{"compound": "amorphous In-Ga oxide (In:Ga = 1:5)", "system": "Ga atom (bonded to 4 O at 1.82 to 1.89 Å) (the 2nd highest in coupling of 4 such), defect-free, quenched sample 4", "method": "r2SCAN with semicore states", "remark": "such values missed their lab check; a learned potential made the glass", "⁷¹Ga quadrupole coupling C_Q (eQV_zz/h) [MHz]": 15.2}
{"compound": "non-crystalline Ga-Zn oxide of metal composition Ga:Zn = 5:1", "system": "Ga atom (bonded to 4 O at 1.82 to 1.92 Å) (the 2nd highest in coupling of 3 such), sample 6, generated by quenching, no defect introduced", "method": "r2SCAN with semicore states", "remark": "such values missed their lab check; a learned potential made the glass", "⁷¹Ga quadrupole coupling C_Q (eQV_zz/h) [MHz]": -15.2}
{"compound": "non-crystalline Ga-Zn oxide of metal composition Ga:Zn = 2:1", "system": "Ga atom (bonded to 4 O; 3.12 Å from the defect) at an O vacancy (charge 0; the missing O was bonded to 2 Ga and 1 Zn; nearest metals Zn at 1.6 Å, Ga at 1.7 Å, Ga at 2.4 Å, Ga at 3.1 Å and Ga at 3.2 Å)", "method": "LAK on r2SCAN geometries", "remark": "such values missed their lab check; a learned potential made the glass", "⁷¹Ga quadrupole coupling C_Q (eQV_zz/h) [MHz]": 17.5}